rSCAN run on tetragonal GeO2, +1.6% uniaxial strain along [001], other dimensions held finished: calculated band gap = 2.0 eV [lab value: unstrained GeO2 (rutile, P42/mnm): band gap 4.68 eV]
DFT-HSE06 run on TiVZn4 (F-43m) (remark: not the ground state) finished: D(E) averaged from about 0.2 eV below to about 0.2 eV above EF = 0.197 states/eV per atom, spin polarization near EF = -35.98 %, maximum atom-resolved spin moment = 3.063 μB
DFT-HSE06 run on KRuSe2 (R3m) (remark: doubtful: the run may have ended in a false, metastable or unconverged electronic or spin state) finished: lowest optical-branch frequency at the BZ center (negative for an imaginary mode) = 104.0 cm-1
DFT-r2SCAN run on Pt2Ge2TeS (P21) finished: heat of formation = -0.5 eV/atom